Within PET-MAD-S 1.6 (machine-learned potential), Ta₂SiC (No. 71) is found to have a G_VRH of 54.32 GPa, a Hill Young's modulus E_H of 144.7 GPa, a Poisson's ratio from the Hill-averaged bulk and shear moduli of 0.332, a polycrystalline longitudinal elastic wave velocity v_l of 4.360 km/s, a transverse wave speed c_T in a polycrystalline solid of 2.187 km/s and a Debye temperature derived from elastic moduli of 298.2 K.

TiIn₂ZnO₆ (No. 146) (-3% uniaxial strain along [0001]) was studied in SCAN+rVV10, where its theoretical lowest direct band-gap energy E_dir equals 3.073 eV.

LaScCo4Ni2C2 (I4/mmm) was studied in LDA, where its formation enthalpy equals -0.1 eV/atom.

Within WC, Al₂RhRu₂Ta (No. 99) is found to have a density of electronic states g(E) within roughly 0.2 eV on either side of the Fermi level of 0.460 states/eV per atom.

TlY₂CsTe₄ (No. 187) was studied in PBEsol, where its Debye temperature derived from elastic moduli equals 175.5 K.

Sn₄CO (No. 10) was studied in PBEsol, where its bulk modulus B_0 equals 55 GPa.

Hf2CS (R3m) was studied in PBEsol, where its density of electronic states g(E) within roughly 0.2 eV on either side of the Fermi level equals 0.107 states/eV per atom, its G_VRH equals 137.8 GPa, its Hill Young's modulus E_H equals 332.9 GPa, its isotropically averaged Drude plasma energy equals 1.674 eV, its free-carrier plasma energy in the ab plane equals 1.820 eV and its ⟨ρλ⟩ (orientational average) equals 80.71 10⁻¹⁶ Ω m².

Pd₂MoTa (No. 65) was studied in PBEsol, where its Poisson's ratio from the Hill-averaged bulk and shear moduli equals 0.306, its polycrystalline longitudinal elastic wave velocity v_l equals 5.393 km/s, its transverse wave speed c_T in a polycrystalline solid equals 2.853 km/s and its Debye temperature derived from elastic moduli equals 383.0 K.